Computed values

interstitial H near the interface of Al2O3 on Ge(001), 0.2 Å into the Ge from interface 1, the upper (001) face of Ge against Al2O3, bonded to 1 O at charge +1, bonded to 1 Ge at charge -1 | DFT-HSE06 (remark: one site in one model; not converged with the cell's size; its depth differs with its charge; this method missed its lab check) | defect effective U parameter centered on charge state 0: -1.59 eV